Computed values

## InAl₂P₃ (Imm2)
GFN1-xTB (tight binding) results
average volume per atom: 23 Å^3/atom

## B20 PtAl (P213), at 12 GPa
vdW-DF-C09 results
remark: doubtful
mean density of states in a window of roughly ±0.2 eV centred on EF: 0.156 states/eV per atom

## YGa2N3 (P3m1)
DFT (PBE) results
average electron effective mass: 0.15 m0

## Sc₂Al₃BN₆ (P3m1)
GW (G0W0 from PBE) results
theoretical energy gap: 3.3 eV

## WMo₂Si₆ (C222), under uniaxial strain of -1% in the [100] direction
HSE06 hybrid DFT results
remark: doubtful: the step to a band edge, which was taken from another method's bands, may not hold here
theoretical energy gap: 0.4 eV

## Ti4Nb2C3N3 (Pm), +0.8% biaxial strain in the (001) plane
SevenNet-l3i5 (machine-learned potential) results
average volume per atom: 10 Å^3/atom

## hafnium zirconate (HfZrO₄) (P2₁/c)
optB86b-vdW results
remark: doubtful: it includes the strain energy of another functional's geometry
ΔEf: -3.7 eV/atom

## NaCuO (P4/mmm)
DFT-LDA results
remark: doubtful
harmonic average of the effective mass of holes over crystal directions: 1.918 m0

## K₂TaNbO₆ (P4mm)
DFT (PBEsol) results
average volume per atom: 13 Å^3/atom

## FeSb2 (Pnnm)
DFT (PBEsol) results
largest local spin magnetic moment μ_spin: 1.281 μ_B

## Hf₂RhGa (Pmmm)
DFT (PBE) results
mean density of states in a window of roughly ±0.2 eV centred on EF: 0.831 states/eV per atom
mean Fermi speed: 3.923 10⁵ m/s

## Fe₂WMoO₈ (P2)
DFT (PBE) results
shortest bond length from O to its first coordination sphere: 1.815 Å
longest center-to-vertex distance in the O coordination polyhedron: 2.160 Å

## Cd₄SSe₂Te (P3m1), (0001) in-plane biaxial strain of +2%
PET-OMAD-S (machine-learned potential) results
energy relative to the unstrained structure: 5.750 meV atom⁻¹
avg. in-plane stress (+ = tension): 1.542 GPa

## HfZr₅N₆ (C2/m), under uniaxial strain of +0.5% in the [001] direction
DFT (PBE) results
longest center-to-vertex distance in the N coordination polyhedron: 2.318 Å
average lateral strain: -0.125 %

## α-divanadium pentoxide
PBE0 results
theoretical energy gap: 4.1 eV
experimental value: band gap = 2.2 eV (indirect)

## Sc₂GeSiO₇ (Cm), at the lattice parameters of In₂GeSiO₇
mBJ results
theoretical Eg^dir: 5.704 eV

## Li₂TaNbSe₆ (R3)
SevenNet-0 (machine-learned potential) results
ΔEf: -0.8 eV/atom

## Rb₂AgMnF₆ (Fm3̄m), under uniaxial strain of +0.8% in the [111] direction
DFT (PBEsol) results
a-axis lattice constant: 8.581 Å
density: 4.707 g/cc
average nearest-neighbour interatomic distance: 2.200 Å
shortest bond length from Rb to its first coordination sphere: 3.030 Å
longest center-to-vertex distance in the Rb coordination polyhedron: 3.060 Å
average lateral strain: -0.304 %

## scandium orthotantalate (ScTaO₄) (P4̄m2), external pressure of 8 GPa
GW (G0W0 from PBE) results
theoretical energy gap: 3.8 eV

## 2H-copper(I) gallium oxide (P6₃/mmc), (0001) in-plane biaxial strain of +0.8%
GW (G0W0 from PBEsol) results
theoretical energy gap: 1.8 eV
experimental value: unstrained CuGaO2 (phase not stated): optical gap = 3.6 eV (direct absorption edge, at F and L points)

## WMo₃S₂Se₆ (Cm)
GLLB-SC results
remark: doubtful
average electron effective mass: 0.62 m0

## Ga₂AlPAs₂ (I4̄m2), (100) in-plane biaxial strain of -2.4%
DFT (PBEsol) results
lattice constant c: 16.36 Å
density: 4.543 g/cc
average nearest-neighbour interatomic distance: 2.378 Å
shortest bond length from As to its first coordination sphere: 2.406 Å
longest center-to-vertex distance in the As coordination polyhedron: 2.428 Å
strain component in the direction normal to (100): 1.549 %

## W3MoO12 (I4mm), -1.6% uniaxial strain along [110]
DFT (PBEsol) results
energy relative to the unstrained structure: 2.514 meV atom⁻¹
uniaxial stress σ (positive in tension): -3.461 GPa

## ZrTiSe4 (I-4m2), +1.5% uniaxial strain along [100]
DFT (PBEsol) results
energy relative to the unstrained structure: 2.614 meV atom⁻¹
uniaxial stress σ (positive in tension): 2.463 GPa